Simulation summary

reduced-density amorphous InGaZnO4 (ρ = 4.75 g cm⁻³), O atom (neighbours Ga at 1.84 Å (which has 3 O), Zn at 1.84 Å (3 O), In at 2.07 Å (5 O); 2.57 Å from the defect) at an O vacancy holding one H (charge +1; as H on metal; the missing O was bonded to 1 Ga and 3 Zn; nearest metals Ga at 1.7 Å, Zn at 2.0 Å, Zn at 2.3 Å, Zn at 2.6 Å and Ga at 3.8 Å); r2SCAN (remark: such values missed their lab check; a learned potential made the glass); quadrupole coupling C_Q of ¹⁷O 4.09 MHz; field-gradient asymmetry η 0.34